compound; case; theory; remark; result
gas-phase reaction Y(OH)3 → Y(OH)2 + OH; -; CCSD(T)//PBE0-D3(BJ); not checked against measurements; BDE at 298 K 516.8 kJ mol⁻¹
gas-phase reaction In(OtBu) → In + OtBu; -; r2SCAN-D4//PBE0-D3(BJ); "not checked against measurements; spin-orbit coupling is treated only roughly"; BDE at 298 K 329.2 kJ mol⁻¹
gas-phase reaction SBr → S + Br; -; ωB97M(2)//PBE0-D3(BJ); not checked against measurements; BDE at 298 K 238.1 kJ mol⁻¹
gas-phase reaction CuEt → Cu + Et; -; ωB97M(2)//PBE0-D3(BJ); -; BDE at 298 K 227.8 kJ mol⁻¹
gas-phase reaction Ru(triaz)3 → Ru(triaz)2 + triaz; triaz: 1,3-diisopropyltriazenido; PBE0-D3(BJ); not checked against measurements; "BDE at 298 K 283.8 kJ mol⁻¹; entropy change of the reaction at 298 K and 1 bar 255 J/(mol K)"
the gas-phase reaction YCp2(NEtMe) → YCp2 + NEtMe; -; r2SCAN-D4//PBE0-D3(BJ); not checked against measurements; BDE at 298 K 328.1 kJ mol⁻¹
the gas-phase reaction As(SiH3)3 → As(SiH3)2 + SiH3; -; r2SCAN-D4//PBE0-D3(BJ); -; BDE at 298 K 266.0 kJ mol⁻¹
gas-phase reaction MoO2I2 → MoO2I + I; -; CCSD(T)//PBE0-D3(BJ); -; BDE at 298 K 279.7 kJ mol⁻¹
the gas-phase reaction AlCl2(OSiMe3) → AlCl2 + OSiMe3; -; CCSD(T)//PBE0-D3(BJ); not checked against measurements; BDE at 298 K 563.2 kJ mol⁻¹
gas-phase reaction VEt4 → VEt3 + Et; -; ωB97M-V//PBE0-D3(BJ); -; "BDE at 298 K 185.6 kJ mol⁻¹; reaction Gibbs free energy at 298 K and 1 bar 130 kJ mol⁻¹; reaction Gibbs free energy at 500 K and 1 bar 90 kJ mol⁻¹; reaction Gibbs free energy at 700 K and 1 bar 51 kJ mol⁻¹"
gas-phase reaction Mo(C4H6)(CO)4 → Mo(CO)4 + butadiene; C4H6: butadiene; PBE0-D3(BJ); not checked against measurements; "BDE at 298 K 205.4 kJ mol⁻¹; entropy change of the reaction at 298 K and 1 bar 189 J/(mol K)"
gas-phase reaction ZnMe(CH2SiMe3) → ZnMe + CH2SiMe3; -; PBE0-D3(BJ); the same calculation in ωB97M-V missed its lab check; "BDE at 298 K 299.8 kJ mol⁻¹; entropy change of the reaction at 298 K and 1 bar 170 J/(mol K)"